First-principles data

Si(100)-p(2×2) (clean, buckled dimers), surface Si atom (bonded to 3 Si, and to I of the adsorbate; 0.4 Å below the adsorbate-free surface's top heavy atom; one of 2 alike) beside reacted SiH2I2 (split into H2ISi (on Si) and I (on Si)), adsorbed at a surface density of 0.85 × 10¹⁴ per cm² by r²SCAN on r²SCAN+rVV10 geometries (remark: other products may be lower) -> Bader charge of Si (ground state) 0.35 e, Bader charge of Si (with the core hole, counting its charge) -0.92 e, range of the initial-state Si 2p3/2 shifts over the like atoms (highest less lowest) 0.11 eV
dried amorphous SiO₂ substrate with exposed, strained silicon sites and 1.4 × 10¹⁴ free OH groups per cm², Si atom (bonded to H and 3 C) of intact adsorbed SiHMe3, adsorbed at a surface density of 0.69 × 10¹⁴ per cm² by r²SCAN on r²SCAN+rVV10 geometries (remark: one small patch, and a learned potential made the glass; the surface is metastable, as it has a lower form; at best metastable, as a reacted form is lower) -> Bader charge of Si (ground state) 2.75 e, Bader charge of Si (with the core hole, counting its charge) 1.75 e, adsorbate's gain of Bader electrons with the core hole (which overstates the charge transfer) 0.13
beta-Si3N4 [P63/m], As on Si's site, charge -1 by r²SCAN -> Bader charge of Si (one atom 3.7 Å from the defect's centre) 3.07 e, Bader charge of N (one atom 4.0 Å from the defect's centre) -2.32 e, Bader charge of N (mean over 2 atoms 4.9 Å from the defect's centre) -2.32 e, Bader charge of N (one atom 5.2 Å from the defect's centre) -2.32 e
(111)-oriented CoSi₂ with a bare surface ending in the atomic planes Si, Co, Si, surface Si atom (bonded to 3 Co and 3 Si, and to F of the adsorbate; 0.2 Å below the adsorbate-free surface's top heavy atom; one of 3 alike) beside reacted ClF3 (split into Cl (on Si) and 3 × F (on Si)), adsorbed at a surface density of 0.91 × 10¹⁴ per cm² by r²SCAN on r²SCAN+rVV10 geometries (remark: other products may be lower) -> Bader charge of Si (ground state) 1.14 e, Bader charge of Si (with the core hole, counting its charge) 0.38 e, range of the initial-state Si 2p3/2 shifts over the like atoms (highest less lowest) 0.05 eV
4H-SiC, antisite carbon on the silicon sublattice next to phosphorus at the silicon position (C_Si–P_Si), 4H polytype, charge +1, on the Si site with 4 C at 1.88 to 1.89 Å, atom: Si with 4 C at 1.88 to 1.95 Å, 3.1 Å from the defect by r²SCAN -> Bader charge of Si (ground state) 2.72 e, change in the Bader charge of Si (from the perfect crystal) -0.02 e
bare α-Al2O3(0001), Si atom (bonded to 3 O of the surface) of reacted SiF2 (split into Si (on O) and 2 × F (on Al)), coverage 0.73 per nm² by r²SCAN on r²SCAN+rVV10 geometries (remark: other products may be lower) -> Bader charge of Si (ground state) 1.70 e, Bader charge of Si (with the core hole, counting its charge) 1.98 e, adsorbate's gain of Bader electrons with the core hole (which overstates the charge transfer) 0.66